Computed values

compound, symmetry, case, method, result
Hf2MgCaO6, Pmc2_1, Cu interstitial (Cu_i), "r2SCAN, against HSE06's band edges", "donor level below the CBM 1.64 eV; acceptor CTL w.r.t. VBM 4.68 eV; min(ET − EV, EC − ET) for the deepest defect level 1.97 eV"
Sn2CaLi2Te4, R-3m, H interstitial (H_i), "r2SCAN, against HSE06's band edges", "donor level below the CBM 1.13 eV; acceptor CTL w.r.t. VBM 0.45 eV; min(ET − EV, EC − ET) for the deepest defect level 0.45 eV; defect formation energy of the +1 hydrogen interstitial at the valence band edge with respect to gaseous H2 1.47 eV"
Sr6ScAlB6O18, R-3, Cu interstitial (Cu_i), "r2SCAN, against HSE06's band edges", "donor level below the CBM 2.02 eV; min(ET − EV, EC − ET) for the deepest defect level 2.02 eV; acceptor CTL w.r.t. VBM 4.87 eV"
LaYO2(O2), Cm, N on O's site, "r2SCAN, against HSE06's band edges", donor level below the CBM 3.58 eV; acceptor CTL w.r.t. VBM 2.77 eV; defect capture barrier Eb (classical) 0.57 eV; acceptor PL peak energy 1.62 eV
ordered Ga1.5Al0.5O3, R3, F interstitial (F_i), "r2SCAN, against HSE06's band edges", "donor level below the CBM 3.04 eV; acceptor CTL w.r.t. VBM 2.23 eV; min(ET − EV, EC − ET) for the deepest defect level 2.23 eV"
Ta2CaO6, Pmc2_1, H interstitial (H_i), "r2SCAN, against HSE06's band edges", "donor level below the CBM 0.41 eV; acceptor CTL w.r.t. VBM 4.12 eV; min(ET − EV, EC − ET) for the deepest defect level 0.41 eV; defect formation energy of the +1 hydrogen interstitial at the valence band edge with respect to gaseous H2 -2.41 eV"
zircon-type ScVO4, I41/amd, Mg on Sc's site, "r2SCAN, against HSE06's band edges", "donor level below the CBM 3.26 eV; dopant acceptor ionization energy EA − EV 0.90 eV; min(ET − EV, EC − ET) for the deepest defect level 0.90 eV"
GaRbS2, C2/c, P-for-S substitution (PS), "r2SCAN, against HSE06's band edges", "donor level below the CBM 3.02 eV; acceptor CTL w.r.t. VBM 1.87 eV; min(ET − EV, EC − ET) for the deepest defect level 1.87 eV; defect capture barrier Eb (classical) 0.90 eV"